Within RPBE//rev-vdW-DF2, the formation of solid MoSi2 from MoO2Cl2(g) and 3 SiH4(g) with release of SiCl2(g), 4 H2(g) and 2 H2O(g) (remark: this method missed its lab check, putting depositions too far uphill) is found to have a reaction energy (electronic) of -0.74 eV, a free energy of reaction, ΔG_r, at 200 °C and a partial pressure of 1 bar for each gas of -2.19 eV, a free energy of reaction, ΔG_r, at 300 °C and a partial pressure of 1 bar for each gas of -2.52 eV and a free energy of reaction, ΔG_r, at 400 °C and a partial pressure of 1 bar for each gas of -2.86 eV.

the first transition state in the aqueous cleavage of the Si-O bond of Si(OH)3-OH by acid hydrolysis with H3O⁺ (3 further explicit waters, etchant at 1 mol/L, associative path; at this point: Si-O forms and H transfer) was studied in ωB97M-V/SMD//B3LYP-D4, where its Wiberg bond order between the central Si and the leaving O equals 0.52, its q_IAO(central Si) equals 1.90 e, its net atomic charge of the leaving O from IAO population analysis equals -0.78 e and its Si-O Wiberg bond order (forming bond) equals 0.33.

polar orthorhombic (Pca21) Hf0.5Zr0.5O2 with Ga on 6.25% of the cation sites and Ta on 6.25% of the cation sites (stress-free, one quasi-random Hf14Zr14Ga2Ta2O64 cell) was studied in r2SCAN+rVV10 (remark: not checked against measurements), where its bulk modulus (Voigt–Reuss–Hill average) equals 202 GPa and its arithmetic mean of the Voigt and Reuss shear moduli equals 106 GPa.

Within transition-state theory with Eckart tunneling on PW6B95-D3(BJ)//ωB97X-D3(BJ), the gas-phase reaction MoO2Br2 + SiF(OSiH3)3 → MoO(OSi(OSiH3)3)Br2F (second reactant: a molecular model of a fluoride; surface modeled: silica) (remark: not checked against measurements; part of the path wasn't followed, so the barrier may be higher) is found to have a log10 k at 100 °C (high-pressure limit, k in cm³ molecule⁻¹ s⁻¹) of -27.8, a log10 k at 200 °C (high-pressure limit, k in cm³ molecule⁻¹ s⁻¹) of -25.5, a log10 k at 300 °C (high-pressure limit, k in cm³ molecule⁻¹ s⁻¹) of -23.9 and a log10 k at 400 °C (high-pressure limit, k in cm³ molecule⁻¹ s⁻¹) of -22.8.

The reaction Si-CH3 + H2O → Si-OH + CH4 of one molecule with one Si-CH3 bond in amorphous SiCN:H dielectric whose H atomic fraction is 39% (represented by Si36N22C28H54) (one representative site, d(Si–C) = 1.86 Å, attacked Si bound to 2 N + 2 C, leaving C to 3 H + 1 Si, ∠Si–C–X = 110°, 110°, 113°) was studied in r2SCAN+rVV10 (remark: the glass is a bond-switching model), where its ZPVE contribution to the reactant-complex energy (w.r.t. the infinitely separated molecule and glass) equals 0.08 eV, its ZPE correction to the barrier measured from the separated reactants (free gas and empty glass) equals -0.01 eV and its ZPE-corrected minus uncorrected reaction energy (relative to the free gas and the empty glass, by-product released to the gas phase) equals 0.03 eV.

Within HSE06, Au substituting for Ga (Au(Ga)) in monoclinic InGaZnO4 (P2/m) (cations ordered, energetically most favourable configuration at each charge) (remark: not checked against measurements) is found to have a formation energy relative to the unstrained crystal at -1.5% hydrostatic volume strain, defect charge 0 of 136 meV, a formation energy relative to the unstrained crystal at +1.5% hydrostatic volume strain, defect charge 0 of -138 meV, a strain-induced shift in formation energy under -2% in-plane biaxial strain on (001), charge state q = 0 of 314 meV, a strain-induced shift in formation energy under +2% in-plane biaxial strain on (001), charge state q = 0 of -269 meV, a strain-induced shift in formation energy for charge state q = 0, uniaxial stress along [100], ε = -1% of -4 meV and a strain-induced shift in formation energy for charge state q = 0, uniaxial stress along [100], ε = +1% of 3 meV.

gaseous GeH3(OMe) (name: methoxygermane) was studied in ωB97X-D3(BJ), where its ZPE equals 1.790 eV.

gaseous MoFCl4⁻ (triplet, anion of: tetrachlorofluoromolybdenum) was studied in B2GP-PLYP-D3(BJ)//ωB97X-D3(BJ) (remark: the singlet is spin-contaminated, so the true gap is probably about twice this), where its ΔE(triplet → singlet) excluding zero-point energy equals 0.35 eV.

Within r2SCAN, O diffusion along the (11-22)[1-100] symmetric tilt grain boundary in hcp Ru (remark: this method missed its lab check) is found to have a diffusion barrier of interstitial O along [1-100] of 1.15 eV and a diffusion barrier of interstitial O along [11-2-3] of 0.82 eV.

gaseous ZrF2Cl2 was studied in PBE0-D3(BJ), where its R(Zr-F), central atom-ligand equals 1.878 Å, its R(Zr-Cl), central atom-ligand equals 2.332 Å, its partial charge on the central Zr from IAO population analysis equals 1.65 e and its Bader partial charge on the Zr centre equals 2.59 e.

A surface Hf atom (bonded to 6 O, and to Se of the adsorbate; 1.7 Å below the adsorbate-free surface's top heavy atom) beside reacted H2Se (split into HSe (on Hf) and H (on O)) on monoclinic HfO2(-111) hydroxylated to 2.3 bridged and 2.3 terminal OH groups/nm² (adsorbed at a surface density of 0.76 × 10¹⁴ per cm²) was studied in r2SCAN+rVV10 (remark: other products may be lower), where its d_min(Hf–O) equals 2.11 Å, its longest Hf–O bond length equals 2.27 Å and its Hf–Se(ads) bond length equals 2.79 Å.

O-adsorbed Pt(111) (θ = 1.2 O/nm², initially adsorbate-free surface) (periodic surface cell, 0.80 nm² in area) was studied in r2SCAN+rVV10 (remark: r2SCAN+rVV10's magnetism here may be an artefact), where its mean net atomic charge (Bader) before modification, surface Pt that gains 1 added O neighbors equals -0.05 e, its ⟨q_Bader⟩ after modification, surface Pt coordinated by 1 added O equals 0.22 e, its d_bb(Pt–Pt), mean over intact back bonds, before modification, surface Pt bonded to 1 added O equals 2.782 Å and its mean bond distance from surface Pt carrying 1 added O to its back-bonded Pt neighbors, intact bonds, after modification equals 2.827 Å.

a (100) slab in vacuum with 6 cation layers cleaved from bulk θ-Al2O3 (space group C2/m) (indexed using lattice parameters 11.8, 2.9 and 5.6 Å, applied biaxial strain of -2%, nothing adsorbed) was studied in HSE06 on r2SCAN+rVV10 geometries (remark: not checked against measurements; the k-mesh can miss a band edge), where its electron affinity E_vac − E_C (bulk E_C, avg. of both faces) equals 1.08 eV.

Within PBEsol, amorphous TiAl (a-TiAl) (quenched from the melt) (remark: a learned potential made the glass) is found to have a closest Al···Al contact of 2.41 Å, an Al–Ti distance of closest approach of 2.51 Å and a closest Ti···Ti contact of 2.47 Å.

a C dangling bond (backed by three Si) with added H near the interface of nitrided SiO2 on the polar faces of 4H-SiC (1.0 Å into the 4H-SiC from interface 2, the C face, (000-1), of 4H-SiC against nitrided SiO2) was studied in HSE06 (remark: one site in one model; shallow levels aren't counted; a lower structure may be missing), where its most stable charge state from the VBM to the CBM of 4H-SiC equals 0.00 e.

SnF3⁺ formation from gas-phase SnF3Cl (e⁻ + SnF3Cl → SnF3⁺ + Cl + 2e⁻) was studied in PBE0-D3(BJ)//ωB97X-D3(BJ) (remark: not checked against measurements), where its E_th (thermochemical, 0 K) equals 13.65 eV.